{"formula": "trigonal CSi3", "sg": "P3m1, no. 156", "case": "(11-20) slab, film 8.4 angstroms in thickness", "xc": "CHGNet 0.3.0 (machine-learned potential)", "E_surf [J m⁻²]": 0.69}
{"formula": "TiO2", "sg": "P3121", "case": "(10-11) surface, 3.9 Å film", "xc": "LDA+U", "E_vac − E_VBM [eV]": 7.55, "expt.": "TiO2 (phase not stated): ionisation energy = 7.3 eV"}
{"formula": "tetragonal BaSrRuO4", "sg": "I4mm, no. 107", "case": "(100) slab, film 3.9 angstroms in thickness", "xc": "DFT-PBEsol", "DOS within ~0.2 eV of E_F [states/eV per atom]": 0.700}
{"formula": "tetragonal titanium(IV) sulfide", "sg": "P4_2/mnm, no. 136", "xc": "DFT-PBE", "remark": "doubtful: it includes the strain energy of another functional's geometry", "formation enthalpy [eV/atom]": -1.18, "expt.": "TiS2 (P-3m1): formation enthalpy = -407.1 kJ/mol (298 K)"}
{"formula": "post-perovskite calcium iridate", "case": "neutral missing O atom (v_{O}) (5-fold site), 30-atom supercell", "xc": "DFT-PBEsol", "greatest distance moved by any host atom [Å]": 0.115}
{"formula": "trigonal ordered MoSe1.25Te0.75", "sg": "P3m1, no. 156", "case": "Sb incorporated on the Se sublattice (Sb_{Se}) (site 2 of 5), 1 out of 15", "xc": "PET-MAD-S 1.6+D3(BJ) (machine-learned potential)", "substitution energy [eV]": 1.45}
{"formula": "trigonal TaWSSe3", "sg": "P3m1, no. 156", "case": "neutral missing Ta atom (v_{Ta}), relative to the pure elements, supercell of 24 atoms", "xc": "PBE+D3(BJ)", "E_f [eV]": 3.80}
{"formula": "rhombohedral Ce2NAs", "sg": "R-3m, no. 166", "case": "(11-20) slab, film 3.8 angstroms in thickness", "xc": "DFT-PBEsol", "average nearest-neighbor distance [Å]": 2.374, "separation of the film's two opposite outermost atomic planes [Å]": 2.547, "minimum distance between any two atoms [Å]": 2.212}
{"formula": "monoclinic Sb2SeTe2", "sg": "Cm, no. 8", "case": "(010) slab, film 4.2 angstroms in thickness", "xc": "RPBE+D3", "conduction band minimum below the vacuum level [eV]": 3.08}
{"formula": "Bi2Pd", "sg": "I4/mmm", "case": "under -1.2% of biaxial strain in the (001) plane", "xc": "r²SCAN+D3(BJ)-ATM", "DOS within ~0.4 eV of E_F [states/eV per atom]": 0.397}
{"formula": "orthorhombic Hf2TiC3", "sg": "Cmmm, no. 65", "case": "(010) slab, film 20.3 angstroms in thickness", "xc": "DFT-PBE", "remark": "doubtful: it includes the strain energy of another functional's geometry", "E_surf [J m⁻²]": 1.78}
{"formula": "orthorhombic PtNiSi2", "sg": "Pmn2_1, no. 31", "case": "(100) slab, film 3.5 angstroms in thickness", "xc": "DFT-PBE", "vacuum work function [eV]": 4.53}
{"formula": "orthorhombic CrTaSe4", "sg": "Pmn2_1, no. 31", "case": "ultrathin sheet, 1 ML", "xc": "DFT-PBE", "DOS within ~0.2 eV of E_F [states/eV per atom]": 0.283, "spin polarisation near the Fermi level [%]": 8.71, "largest local spin magnetic moment μ_spin [μ_B]": 3.079}
{"formula": "orthorhombic niobium(V) oxide", "sg": "Pmmn, no. 59", "case": "(010) slab, film 19.3 angstroms in thickness", "xc": "DFT-PBEsol", "E_vac − E_VBM [eV]": 5.80, "expt.": "Nb2O5 (phase not stated): ionisation energy = 7.79 eV"}
{"formula": "monoclinic Ga4Al2P5N", "sg": "C2, no. 5", "xc": "DFT-r2SCAN", "one-third of the trace of the high-frequency dielectric tensor": 8.711, "directionally averaged long-wavelength refractive index": 2.951}
{"formula": "β-quartz-type beryllium fluoride", "case": "(10-11) slab, film 10.0 angstroms in thickness", "xc": "DFT-r2SCAN", "E_surf [J m⁻²]": 0.70}